Calculated properties

[HSE06 hybrid DFT] La4RuAu3 (Pmm2, #25): volume = 26.8 Å³ per atom
[r2SCAN meta-GGA] Gd2S3-type Y2O3: electron effective mass = 0.68 electron masses
[SevenNet-0 (machine-learned potential)] TaW6Co (P4/mmm, #123): formation energy = -0.07 eV per atom
[DFT (PBEsol)] Be4Zn2Se5Te (P3m1, #156), under biaxial strain of +1% in the (0001) plane: volume = 19.9 Å³ per atom
[r2SCAN meta-GGA] CSi4 (I41/amd, #141): elastic constant C33 = 230.5 GPa, elastic constant C44 = 104.0 GPa, Poisson's ratio (Hill average) = 0.223, Vickers hardness (empirical estimate) = 12.50 GPa, longitudinal speed of sound in a polycrystal = 9.417 km/s, transverse speed of sound in a polycrystal = 5.621 km/s
[HSE12s] Au4Ag2Cd3 (C2/m, #12), under biaxial strain of -1.6% in the (010) plane (remark: doubtful: the k-mesh, or the interpolation on it, may be too coarse): volume = 18.6 Å³ per atom
[DFT-LDA] SrPd2GaAl (I-4m2): density of states within about 0.2 eV of the Fermi level = 0.493 states/eV per atom
[BEEF-vdW] LiMnAu2 (Fm-3m, #225), ↑↑↓↓: magnetic moment = 0.00 μB per atom